Computed values

Compound & Symmetry & Functional & Result \\
\hline
AgAuSn$_{4}$ & I$\bar{4}$m2, No. 119 & DFT-r2SCAN & 5p orbital population per Sn atom (occupied states) 2.5; occupied Sn 5p band center relative to the Fermi level -3.18 eV \\
Zr$_{3}$Cu$_{4}$Ge$_{6}$ & I4/mmm, No. 139 & DFT-r2SCAN & 4d orbital population per Zr atom (occupied states) 3.2; occupied Zr 4d band center relative to the Fermi level -2.45 eV; 3d orbital population per Cu atom (occupied states) 9.7; occupied Cu 3d band center relative to the Fermi level -3.76 eV; 4s orbital population per Ge atom (occupied states) 1.4; occupied Ge 4s band center relative to the Fermi level -9.20 eV \\
Ba$_{2}$In$_{3}$Ga$_{4}$Ge & P$\bar{4}$m2, No. 115 & DFT-r2SCAN & 5p orbital population per Ba atom (occupied states) 5.9; occupied Ba 5p band center relative to the Fermi level -14.07 eV; 5s orbital population per In atom (occupied states) 1.1; occupied In 5s band center relative to the Fermi level -5.96 eV; 5p orbital population per In atom (occupied states) 2.2; occupied In 5p band center relative to the Fermi level -3.23 eV \\
CaZn5Ga2 & Immm & DFT-r2SCAN & 3d orbital population per Zn atom (occupied states) 10; occupied Zn 3d band center relative to the Fermi level -7.71 eV; 4s orbital population per Ga atom (occupied states) 1.6; occupied Ga 4s band center relative to the Fermi level -6.76 eV; 4p orbital population per Ga atom (occupied states) 3.6; occupied Ga 4p band center relative to the Fermi level -3.01 eV \\
Sr$_{2}$Pd$_{2}$Bi$_{3}$ & Cmcm, No. 63 & r²SCAN+rVV10 & 4d orbital population per Pd atom (occupied states) 9.5; occupied Pd 4d band center relative to the Fermi level -2.83 eV; 6s orbital population per Bi atom (occupied states) 1.8; occupied Bi 6s band center relative to the Fermi level -11.06 eV; 6p orbital population per Bi atom (occupied states) 3.8; occupied Bi 6p band center relative to the Fermi level -2.61 eV \\
Ca$_{4}$CuAl$_{3}$ & Pmm2, No. 25 & DFT-r2SCAN & 3d orbital population per Cu atom (occupied states) 9.8; occupied Cu 3d band center relative to the Fermi level -3.07 eV; 3p orbital population per Al atom (occupied states) 3.0; occupied Al 3p band center relative to the Fermi level -1.64 eV \\
Rb$_{2}$SnGe$_{3}$O$_{9}$ & P6$_{3}$/m, No. 176 & DFT-r2SCAN & 4s orbital population per Ge atom (occupied states) 0.5; centre of gravity of the occupied Ge 4s states with respect to the top of the valence band -7.16 eV; 4p orbital population per Ge atom (occupied states) 1.0; centre of gravity of the occupied Ge 4p states with respect to the top of the valence band -3.81 eV; 2p orbital population per O atom (occupied states) 5.1; centre of gravity of the occupied O 2p states with respect to the top of the valence band -1.99 eV \\
MnNi$_{3}$ & Cmmm, No. 65 & DFT-r2SCAN & 3d orbital population per Mn atom (occupied states) 5.7; occupied Mn 3d band center relative to the Fermi level -2.62 eV; 3d orbital population per Ni atom (occupied states) 8.8; occupied Ni 3d band center relative to the Fermi level -2.20 eV \\
MgPdCuGa & F$\bar{4}$3m, No. 216 & DFT-r2SCAN & 4p orbital population per Ga atom (occupied states) 2.9; occupied Ga 4p band center relative to the Fermi level -3.40 eV \\
NaCN2H & Pbcm & DFT-r2SCAN & 2p orbital population per C atom (occupied states) 2.0; centre of gravity of the occupied C 2p states with respect to the top of the valence band -4.35 eV; 2p orbital population per N atom (occupied states) 4.0; centre of gravity of the occupied N 2p states with respect to the top of the valence band -3.09 eV; 1s orbital population per H atom (occupied states) 0.5; centre of gravity of the occupied H 1s states with respect to the top of the valence band -7.96 eV \\
BiIn$_{3}$Br$_{6}$ & P2$_{1}$/c, No. 14 & r²SCAN+rVV10 & 6s orbital population per Bi atom (occupied states) 2.0; centre of gravity of the occupied Bi 6s states with respect to the top of the valence band -10.52 eV; 6p orbital population per Bi atom (occupied states) 2.0; 5s orbital population per In atom (occupied states) 1.9; centre of gravity of the occupied In 5s states with respect to the top of the valence band -2.71 eV; 5p orbital population per In atom (occupied states) 0.9 \\
Zr$_{3}$C$_{2}$ & C2/m, No. 12 & DFT-r2SCAN & 4d orbital population per Zr atom (occupied states) 2.8; 2p orbital population per C atom (occupied states) 3.3; occupied C 2p band center relative to the Fermi level -2.93 eV \\
MgPd$_{4}$Cu$_{3}$ & P4/mmm, No. 123 & DFT-r2SCAN & 4d orbital population per Pd atom (occupied states) 9.6; occupied Pd 4d band center relative to the Fermi level -2.69 eV; 3d orbital population per Cu atom (occupied states) 9.8; occupied Cu 3d band center relative to the Fermi level -2.07 eV \\
K3Tl2US6 & P-1 & r²SCAN+rVV10 & 3p orbital population per K atom (occupied states) 6.0; centre of gravity of the occupied K 3p states with respect to the top of the valence band -13.53 eV; 6s orbital population per Tl atom (occupied states) 1.6; centre of gravity of the occupied Tl 6s states with respect to the top of the valence band -4.35 eV; 6p orbital population per Tl atom (occupied states) 1.1; 6d orbital population per U atom (occupied states) 2.8 \\
KEu$_{2}$F$_{8}$ & C2/m, No. 12 & DFT-r2SCAN & 2p orbital population per F atom (occupied states) 5.5; occupied F 2p band center relative to the Fermi level -1.73 eV \\
Sr$_{4}$Zn$_{3}$ & R$\bar{3}$m, No. 166 & DFT-r2SCAN & 3d orbital population per Zn atom (occupied states) 10; occupied Zn 3d band center relative to the Fermi level -7.22 eV \\
Cs$_{2}$BaIn$_{2}$Br$_{6}$ & C2/m, No. 12 & r²SCAN+rVV10 & 5p orbital population per Cs atom (occupied states) 6.0; centre of gravity of the occupied Cs 5p states with respect to the top of the valence band -7.83 eV; 5p orbital population per Ba atom (occupied states) 6.0; centre of gravity of the occupied Ba 5p states with respect to the top of the valence band -12.41 eV; 5s orbital population per In atom (occupied states) 1.7; centre of gravity of the occupied In 5s states with respect to the top of the valence band -2.80 eV \\
CaCoRuC$_{2}$ & I$\bar{4}$m2, No. 119 & DFT-r2SCAN & 3d orbital population per Co atom (occupied states) 7.8; occupied Co 3d band center relative to the Fermi level -2.22 eV; 4d orbital population per Ru atom (occupied states) 6.8; occupied Ru 4d band center relative to the Fermi level -3.95 eV; 2p orbital population per C atom (occupied states) 3.4; occupied C 2p band center relative to the Fermi level -4.66 eV \\
La4Bi2AsSe & P2/m & r²SCAN+rVV10 & 5d orbital population per La atom (occupied states) 2.0; 4f orbital population per La atom (occupied states) 0.2; occupied La 4f band center relative to the Fermi level -1.89 eV; 6s orbital population per Bi atom (occupied states) 1.6; occupied Bi 6s band center relative to the Fermi level -10.64 eV; 6p orbital population per Bi atom (occupied states) 3.7 \\
Rh$_{2}$HfGe & Cmcm, No. 63 & DFT-r2SCAN & 4p orbital population per Ge atom (occupied states) 2.8; occupied Ge 4p band center relative to the Fermi level -4.20 eV \\
Pd$_{8}$GaSe$_{2}$ & P$\bar{1}$, No. 2 & DFT-r2SCAN & 4p orbital population per Se atom (occupied states) 4.2; occupied Se 4p band center relative to the Fermi level -5.54 eV \\
Mn$_{2}$Pd$_{8}$In & C2/m, No. 12 & DFT-r2SCAN & 3d orbital population per Mn atom (occupied states) 5.4; occupied Mn 3d band center relative to the Fermi level -3.19 eV; 4d orbital population per Pd atom (occupied states) 9.4; occupied Pd 4d band center relative to the Fermi level -2.68 eV; 5s orbital population per In atom (occupied states) 1.1; occupied In 5s band center relative to the Fermi level -6.31 eV \\
NiS$_{3}$O$_{9}$ & Cc, No. 9 & r²SCAN+U & 3d orbital population per Ni atom (occupied states) 8.2; centre of gravity of the occupied Ni 3d states with respect to the top of the valence band -2.70 eV; 3p orbital population per S atom (occupied states) 1.6; centre of gravity of the occupied S 3p states with respect to the top of the valence band -6.00 eV; 2p orbital population per O atom (occupied states) 4.8; centre of gravity of the occupied O 2p states with respect to the top of the valence band -3.33 eV \\
NaCoPuCl6 & P-31c & r²SCAN+U & 3d orbital population per Co atom (occupied states) 7.2; centre of gravity of the occupied Co 3d states with respect to the top of the valence band -3.97 eV; 6d orbital population per Pu atom (occupied states) 1.7; 5f orbital population per Pu atom (occupied states) 5.2; centre of gravity of the occupied Pu 5f states with respect to the top of the valence band -0.55 eV; 3p orbital population per Cl atom (occupied states) 5.5 \\
ZnMo$_{2}$O$_{4}$ & Fd$\bar{3}$m, No. 227 & r²SCAN+U & 3d orbital population per Zn atom (occupied states) 9.9; centre of gravity of the occupied Zn 3d states with respect to the top of the valence band -5.80 eV; 4d orbital population per Mo atom (occupied states) 4.1; centre of gravity of the occupied Mo 4d states with respect to the top of the valence band -3.04 eV; 2p orbital population per O atom (occupied states) 5.1; centre of gravity of the occupied O 2p states with respect to the top of the valence band -4.37 eV \\
TlPbInF$_{6}$ & Imma, No. 74 & DFT-r2SCAN & 6p orbital population per Pb atom (occupied states) 0.6; centre of gravity of the occupied Pb 6p states with respect to the top of the valence band -3.19 eV; 5s orbital population per In atom (occupied states) 0.4; centre of gravity of the occupied In 5s states with respect to the top of the valence band -5.48 eV; 5p orbital population per In atom (occupied states) 0.6; centre of gravity of the occupied In 5p states with respect to the top of the valence band -3.93 eV \\
Sn$_{4}$SF$_{6}$ & Cmc2$_{1}$, No. 36 & r²SCAN+rVV10 & 2p orbital population per F atom (occupied states) 5.6; centre of gravity of the occupied F 2p states with respect to the top of the valence band -5.13 eV \\
Mg3Ir & Pnma & DFT-r2SCAN & 5d orbital population per Ir atom (occupied states) 8.9; occupied Ir 5d band center relative to the Fermi level -2.27 eV \\
SrGeSe$_{2}$ & Pmc2$_{1}$, No. 26 & r²SCAN+rVV10 & 4s orbital population per Ge atom (occupied states) 1.7; centre of gravity of the occupied Ge 4s states with respect to the top of the valence band -7.04 eV; 4p orbital population per Ge atom (occupied states) 2.2; 4p orbital population per Se atom (occupied states) 4.8; centre of gravity of the occupied Se 4p states with respect to the top of the valence band -2.23 eV \\
C$_{18}$H$_{20}$O$_{2}$ & P$\bar{1}$, No. 2 & r²SCAN+rVV10 & 2p orbital population per C atom (occupied states) 2.9; centre of gravity of the occupied C 2p states with respect to the top of the valence band -4.78 eV; 1s orbital population per H atom (occupied states) 0.7; centre of gravity of the occupied H 1s states with respect to the top of the valence band -5.59 eV; 2p orbital population per O atom (occupied states) 4.7; centre of gravity of the occupied O 2p states with respect to the top of the valence band -5.30 eV \\
Ba$_{2}$Au$_{3}$In$_{4}$Sn & P$\bar{4}$m2, No. 115 & DFT-r2SCAN & 5p orbital population per In atom (occupied states) 2.4; occupied In 5p band center relative to the Fermi level -2.71 eV; 5s orbital population per Sn atom (occupied states) 1.4; occupied Sn 5s band center relative to the Fermi level -7.37 eV; 5p orbital population per Sn atom (occupied states) 2.8; occupied Sn 5p band center relative to the Fermi level -3.07 eV \\
Ba7In2SbN2 & Cmmm & r²SCAN+rVV10 & 5s orbital population per Sb atom (occupied states) 1.8; occupied Sb 5s band center relative to the Fermi level -8.71 eV; 5p orbital population per Sb atom (occupied states) 4.8; occupied Sb 5p band center relative to the Fermi level -1.96 eV; 2p orbital population per N atom (occupied states) 4.8; occupied N 2p band center relative to the Fermi level -1.50 eV \\